At the HSE06-D3(BJ)//r2SCAN+rVV10 level, HfCl4 adsorbed on a full inhibitor layer of aniline (bound by aniline → aniline*; 3.3 per nm²), less one molecule per cell, on amorphous HfO2 with 6.7 F per nm² (1.19 nm² cell) (remark: not checked against measurements; includes a rearrangement of the surface; it binds more strongly between the inhibitors; one patch of a glass that a learned potential made; the slab has a lower form) shows an adsorption energy for molecular (undissociated) adsorption, negative if favourable of -1.66 eV.

According to optB88-vdW//r2SCAN+rVV10, the reaction O-H* + HfCl4 → O-HfCl3* + HCl at a full inhibitor layer of octylphosphonic acid (bound by OctPO3H2 + OH* → PC8H18O3* + H2O; 4.1 per nm²), less one molecule per cell, on amorphous SiO2 with 4.1 OH per nm² (1.45 nm² cell) (remark: not checked against measurements; one patch of a glass that a learned potential made; the reference layer relaxed to a lower form; the slab has a lower form; the top may be a constrained point on the way into the layer) has a saddle-point energy relative to the isolated reactants of -0.31 eV and a change in transition-state energy on inhibition, inhibited minus uninhibited, most favourable site on each surface of 0.38 eV.

According to transition-state theory on rev-vdW-DF2//r2SCAN+rVV10, the reaction Ru(cymene)(chd) → Ru(chd)* + cymene* (Ru(cymene)(chd) = (1,3-cyclohexadiene)(p-cymene)ruthenium) at a full inhibitor layer of bis(dimethylamino)dimethylsilane (bound by SiMe2(NMe2)2 → SiC4H12N* + C2H6N*; 1.1 per nm²) on clean (100)-oriented TiN surface (at a gas pressure of 10 Pa, in a 1.78 nm² simulation cell) (remark: not checked against measurements; from a constrained structure, not a true saddle; its electronic state is in doubt; the final products' energy is unknown; with estimated vibrations) has a base-10 logarithm of the per-site net rate in s⁻¹ at 150 °C, assuming no competing reactions of -57.3, a base-10 logarithm of the per-site net rate in s⁻¹ at 250 °C, assuming no competing reactions of -46.8 and a base-10 logarithm of the per-site net rate in s⁻¹ at 350 °C, assuming no competing reactions of -39.7.